Relaxed structures from a DFT study of K on Al's site in InAl7N8 (Cm)

They can include metastable forms and reference structures, such as a clean host or a free molecule. Learned potentials proposed many of the starting structures, and made any amorphous part.

A periodic cell (Al27In4KN32, net moment 2 μB), relaxed in HSE06 with forces of up to 0.10 eV/Å left:
64
Lattice="-5.0701 6.3149 5.4776 5.0701 6.3149 -5.4776 -5.1002 6.3149 -5.4806" pbc="T T T"
Al 0.076 11.021 -8.218
N -0.737 9.51 -7.433
Al -2.653 15.812 -7.361
Al -2.609 9.382 -7.294
K -2.477 12.522 -7.228
N -3.01 6.329 -5.492
Al -0.029 6.326 -5.458
N -3.172 9.501 -5.472
In 0.024 9.489 -5.484
N 2.114 9.527 -5.51
N -3.167 15.778 -5.476
N 1.923 6.318 -5.449
Al -5.114 15.799 -5.45
N -3.186 12.634 -4.962
Al -2.542 7.897 -4.561
N -0.693 7.797 -4.534
N -5.754 8.005 -4.467
Al 2.52 7.953 -4.537
N -5.741 10.932 -4.458
N -0.671 11.172 -4.476
N -5.746 14.352 -4.455
N -5.756 17.276 -4.455
Al -2.54 10.975 -4.406
Al -2.547 14.3 -4.424
N 1.702 4.377 -2.957
N 1.753 8.152 -2.896
N -3.096 4.658 -2.79
Al -0.185 4.727 -2.772
Al -0.057 7.927 -2.775
N -3.12 7.987 -2.782
Al -5.024 7.938 -2.746
Al -5.113 11.031 -2.714
Al -0.011 11.077 -2.718
Al -5.107 14.242 -2.716
N -3.202 14.252 -2.653
N -3.203 11.019 -2.643
N -0.743 6.328 -2.003
N -5.815 9.457 -1.971
N -0.731 12.635 -1.964
N -0.599 3.132 -1.815
Al -2.491 3.165 -1.818
N -5.081 6.32 -1.793
Al -2.824 6.327 -1.842
Al -2.484 9.464 -1.823
N -0.603 9.511 -1.797
Al -7.585 12.627 -1.828
N -5.667 12.641 -1.828
Al -2.614 12.639 -1.819
In -0.01 0.015 -0.012
Al -0.032 3.161 0.033
In -0.134 6.328 -0.038
N -2.974 9.43 -0.023
In -5.075 9.462 -0.034
Al -4.971 6.317 0.077
N -3.047 6.324 0.105
Al -2.523 11.017 0.842
Al -7.621 11.058 0.887
N -5.763 11.159 0.935
Al -2.511 4.729 0.986
N -5.744 7.781 0.996
Al -2.512 7.911 0.981
N -3.175 4.808 2.772
Al -5.094 7.871 2.752
N -3.18 7.85 2.77

A periodic cell (Al27In4KN32, net moment 2 μB), relaxed in DD-RSH-CAM with forces of up to 0.12 eV/Å left:
64
Lattice="-5.0701 6.3149 5.4776 5.0701 6.3149 -5.4776 -5.1002 6.3149 -5.4806" pbc="T T T"
Al 0.076 11.019 -8.218
N -0.735 9.509 -7.435
Al -2.653 15.815 -7.365
Al -2.606 9.379 -7.294
K -2.479 12.527 -7.229
N -3.009 6.328 -5.492
Al -0.031 6.325 -5.456
N -3.17 9.501 -5.472
In 0.022 9.489 -5.483
N 2.115 9.528 -5.512
N -3.165 15.776 -5.476
N 1.924 6.317 -5.45
Al -5.114 15.798 -5.448
N -3.186 12.634 -4.965
Al -2.539 7.894 -4.559
N -0.694 7.794 -4.532
N -5.755 8.008 -4.466
Al 2.52 7.957 -4.537
N -5.743 10.929 -4.456
N -0.67 11.174 -4.474
N -5.748 14.354 -4.452
N -5.755 17.273 -4.454
Al -2.538 10.976 -4.405
Al -2.544 14.297 -4.422
N 1.704 4.377 -2.957
N 1.751 8.159 -2.901
N -3.096 4.658 -2.79
Al -0.187 4.727 -2.773
Al -0.055 7.928 -2.777
N -3.121 7.986 -2.781
Al -5.023 7.938 -2.747
Al -5.113 11.029 -2.715
Al -0.012 11.078 -2.717
Al -5.107 14.242 -2.717
N -3.202 14.251 -2.655
N -3.202 11.019 -2.646
N -0.737 6.328 -2.007
N -5.814 9.456 -1.973
N -0.731 12.635 -1.965
N -0.601 3.133 -1.816
Al -2.492 3.164 -1.818
N -5.079 6.319 -1.793
Al -2.828 6.327 -1.843
Al -2.486 9.464 -1.823
N -0.605 9.511 -1.797
Al -7.586 12.628 -1.828
N -5.668 12.641 -1.827
Al -2.613 12.639 -1.82
In -0.012 0.015 -0.009
Al -0.034 3.161 0.035
In -0.145 6.328 -0.035
N -2.973 9.431 -0.024
In -5.077 9.462 -0.033
Al -4.969 6.316 0.078
N -3.045 6.325 0.106
Al -2.52 11.014 0.839
Al -7.62 11.059 0.888
N -5.765 11.159 0.937
Al -2.511 4.727 0.986
N -5.742 7.779 0.997
Al -2.512 7.913 0.982
N -3.175 4.81 2.772
Al -5.094 7.87 2.752
N -3.18 7.852 2.772
